Simulation summary

DFT-HSE06 run on zinc-blende SiGe (F-43m), interstitial Mn, an ordered alloy, in its lowest form at each charge (remark: not checked against measurements) finished: triply degenerate eigenvalue of the elastic dipole tensor (q = +2, EF = Ev, > 0 for dilatation of the crystal) = 7.4 eV
DFT-r2SCAN run on cubic Rh (Fm-3m, no. 225), point defect Hf(Rh) (remark: the same calculation in PBEsol missed its lab check) finished: principal value of the isotropic elastic dipole tensor, P (positive = expansive) = 10.0 eV